Simulation summary

Task: estimate the r²SCAN result for Rh8Ge (I4/mmm).
Answer: density of states within about 0.2 eV of the Fermi level 1.437 states/eV per atom

Task: estimate the HSE06 result for ScBi3Al2O9 (C2/m) (same cell size and shape as ScBi3Fe2O9).
Answer: computed band gap 2.6 eV

Task: estimate the r2SCAN+D3(BJ) result for Ni2CuS6 (C2/m).
Answer: density 4.315 g/cm³, mean distance to the nearest neighbour 2.140 Å, lattice constant a 8.927 Å, lattice constant b 3.575 Å, lattice constant c 9.385 Å and β of the conventional cell 106.4 °

Q: What does PET-OMat-S (machine-learned potential) give for Ir2Ni3 (I4/mmm)?
A: The elastic constant C44 is 159.8 GPa, the Poisson's ratio (Hill average) is 0.300, the longitudinal speed of sound in a polycrystal is 5.074 km/s, the transverse speed of sound in a polycrystal is 2.710 km/s and the elastic Debye temperature is 389.6 K.

Q: What does MACE-MPA-0 (machine-learned potential) give for Re13Fe3 (Amm2)?
A: The lowest optical phonon at the zone centre (negative if imaginary) is 37.68 cm⁻¹.

Q: What does mTASK give for tetragonal BiOBr (-4.5% (001) biaxial strain)?
A: The computed band gap is 4.2 eV.
Experimentally, unstrained BiOBr (P4/nmm) has a band gap of 2.75 eV (indirect).

Q: What does HSE06 give for alpha-cristobalite GeO2 (P41212) ([110] axis strained by -2.4%, remaining dimensions unchanged)?
A: The mean electron mass is 0.44 m_e.

Q: What does r2SCAN+rVV10 give for C16H14IN3S2 (P1)?
A: The volume is 11 Å³/atom.

Q: What does LDA give for Zr4TaC5 (I4/m)?
A: The density of states within about 0.2 eV of the Fermi level is 0.210 states/eV per atom.

Q: What does HSE06 give for MnRhGa (Pnma) (remark: not the ground state)?
A: The computed band gap is 0.0 eV.

Task: estimate the r2SCAN+D4 result for C10H4Sb2S2 (P21/c).
Answer: energy of formation 0.4 eV/atom

Task: estimate the r2SCAN+D3(BJ) result for Mo3S2Te4 (P3m1) (P = 1.5 GPa).
Answer: volume 22 Å³/atom

Task: estimate the HSE06 result for Sc3PtMn2 (P4/mmm).
Answer: density of states within about 0.2 eV of the Fermi level 0.550 states/eV per atom, spin polarisation near the Fermi level -8.47 %, shear modulus (Hill average) 47.29 GPa, Young's modulus (Hill average) 119.2 GPa, elastic constant C11 139.2 GPa and elastic constant C12 65.65 GPa

Q: What does PBEsol give for Fr3K2AgSbP (R3m)?
A: The mean electron mass is 0.15 m_e.

Task: estimate the HSE06 result for Hg2MgSTe2 (I-4m2) (-0.5% (110) biaxial strain).
Answer: computed smallest direct gap 0.977 eV, energy relative to the unstrained cell 0.220 meV/atom and mean in-plane stress, positive in tension -0.213 GPa

Task: estimate the HSE06 result for Sr9Cd4Bi9 (Pbam) (-1% biaxial strain in the (010) plane).
Answer: computed band gap 0.0 eV

Task: estimate the PBEsol result for Bi4P3Se (Pm).
Answer: bulk modulus 55 GPa

Task: estimate the PBEsol result for La3PbB (Pm-3m).
Answer: energy of formation -0.3 eV/atom

Q: What does OFR2 give for NpBr4 (I41/amd)?
A: The largest spin moment on one atom is 3.176 μB.

Task: estimate the HSE06+D3(BJ) result for HfSn4S8Se2 (C2/m) (+3% biaxial strain parallel to (001), zero out-of-plane strain).
Answer: computed band gap 1.4 eV

Q: What does PBEsol+SOC give for L12 Mn3Ge (Pm-3m) (+1.6% (111) biaxial strain)?
A: The net moment is 1.8 μB/atom.
In the lab, unstrained Mn3Ge (D0_22, I4/mmm) shows a saturation moment per atom of 0.23 μB (298 K, composition Mn3.4Ge).

Q: What does HSE06 give for AgLiCdSiSe4 (I-4)?
A: The energy of formation is -0.7 eV/atom.

Q: What does MACE-MPA-0 (machine-learned potential) give for HfCo2Ni2Ga3 (P-4m2)?
A: The lowest optical phonon at the zone centre (negative if imaginary) is 100.2 cm⁻¹.

Q: What does LAK give for HfAlNbN3 (P-3m1) (P-3m1 order with 33% unlike pairs) (remark: doubtful: it includes the strain energy of another functional's geometry)?
A: The energy relative to the P3m1 order is 18.16 meV/atom.

Q: What does PBEsol give for Au4Ag4Sn (I4/mmm)?
A: The energy of formation is -0.1 eV/atom.

Q: What does LDA give for SnGeSe3 (P-31m)?
A: The density of states within about 0.2 eV of the Fermi level is 0.435 states/eV per atom.

Q: What does r2SCAN+rVV10 give for MgV5O12 (C2)?
A: The net moment is 0.2 μB/atom.

Task: estimate the r2SCAN+rVV10 result for W2Mo2Se3Te5 (Cm) (P = 4 GPa).
Answer: computed smallest direct gap 1.059 eV

Task: estimate the r²SCAN result for YAlN2 (C2/m) (on the lattice of YScN2).
Answer: mean electron mass 0.45 m_e

Task: estimate the PBEsol+SOC result for CrPd2Ag (P4/mmm) (at 8 GPa).
Answer: density of states within about 0.2 eV of the Fermi level 0.762 states/eV per atom, largest spin moment on one atom 3.172 μB and largest orbital moment on one atom, in size 0.017 μB

Task: estimate the HSE06 result for Co4CN (Fdd2).
Answer: computed band gap 0.0 eV

Task: estimate the PET-OMat-S (machine-learned potential) result for RhNiSi3Ge (P2/m).
Answer: bulk modulus 143 GPa